Simulation summary

crystal; space group; case; functional; remark; volume [Å³ per atom]
Cd3SnS2Se2; P3m1; -; PBE; -; 29.5
Sr2HfTiO6; I4/m; -; PBE; -; 13.1
Re3MoO12; P4/mmm; -; PBE; -; 13.5
Co2NiSn2S2; C2/m; -1.5% biaxial strain in the (001) plane; MACE-MPA-0 (machine-learned potential); -; 15.5
TiCo; Pm-3m; -; r2SCAN; -; 13.3
SnSi5C6; P3m1; at 1.5 GPa; PBEsol; -; 11.1
SnSiGe8C2; Cm; +0.8% biaxial strain in the (010) plane; PBEsol; -; 19.8
Ba2ZrTiO6; P4mm; -2% biaxial strain in the (001) plane; rigid-ion Morse (force field); doubtful; 13.4
Ta5NbN6; Cm; at 20 GPa; r2SCAN; -; 10.8
rhombohedral Ba2BiTaO6; -; -1% biaxial strain in the (0001) plane; PET-OMAD-S (machine-learned potential); -; 15.4
CdSnS2; P4/mmm; -; MACE-MPA-0 (machine-learned potential); -; 22.9
B2 WMo; Pm-3m; +1.5% biaxial strain in the (001) plane; r2SCAN; -; 16.0